Computed values

largely disordered RuZr on amorphous Al2O3 with 4.5 O/nm² between them; r2SCAN (remark: a learned potential made the glass); Φm,vac (separated metal slab): 3.747 eV
crystalline HfTiN2/Al2O3 stack, interfacial oxygen 2 nm⁻²; r2SCAN (remark: a learned potential made the glass); Φm,vac (separated metal slab): 4.831 eV; rigid work of separation: 3.266 J m⁻²
crystalline Nb3MoC4/HfSiO4 stack, interfacial oxygen 2 nm⁻²; r2SCAN (remark: a learned potential made the glass); Φm,vac (separated metal slab): 5.468 eV; rigid work of separation: 1.727 J m⁻²
crystalline Ni3Ti/HfO2 stack; r2SCAN (remark: a learned potential made the glass); Φm,vac (separated metal slab): 4.146 eV; rigid work of separation: 3.283 J m⁻²
crystalline Nb3Tc on amorphous Al2O3 with 7 O/nm² between them; r2SCAN (remark: a learned potential made the glass); Φm,vac (separated metal slab): 5.205 eV; rigid work of separation: 2.525 J m⁻²
crystalline IrTa on amorphous Al2O3; r2SCAN (remark: a learned potential made the glass); Φm,vac (separated metal slab): 4.560 eV; rigid work of separation: 3.633 J m⁻²
crystalline AgTi/HfSiO4 stack, interfacial oxygen 7 nm⁻²; r2SCAN (remark: a learned potential made the glass); Φm,vac (separated metal slab): 4.397 eV; rigid work of separation: 2.543 J m⁻²
largely disordered IrSc/ZrO2 stack, interfacial oxygen 4.5 nm⁻²; r2SCAN (remark: a learned potential made the glass); Φm,vac (separated metal slab): 3.672 eV
Ta3Si/ZrO2 stack; r2SCAN (remark: a learned potential made the glass); Φm,vac (separated metal slab): 3.851 eV; rigid work of separation: 2.926 J m⁻²
crystalline Mo3Ta/ZrO2 stack; r2SCAN (remark: a learned potential made the glass); Φm,vac (separated metal slab): 3.806 eV; rigid work of separation: 3.232 J m⁻²
Ru3Ca/Al2O3 stack; r2SCAN (remark: a learned potential made the glass); Φm,vac (separated metal slab): 2.608 eV; rigid work of separation: 1.895 J m⁻²
Fe3Bi/Al2O3 stack; r2SCAN (remark: a learned potential made the glass); Φm,vac (separated metal slab): 4.129 eV; rigid work of separation: 0.230 J m⁻²